- the reaction AlI3* + NiCl2* → AlClI3* + NiCl* on Al-terminated NiAl(100): rev-vdW-DF2 (remark: close to its periodic image, so may depend on the cell's size; further bonds break past the saddle) length of the breaking Ni-Cl bond in the transition state 3.05 angstrom, Al-Cl bond length in the transition state (forming bond) 2.24 angstrom, magnitude of the imaginary vibrational wavenumber at the saddle point, slab kept rigid 62 cm⁻¹, net atomic Bader charges summed over the adsorbate in the transition state -3.83 e, ΔE_ZPE‡ for the forward reaction 0.00 eV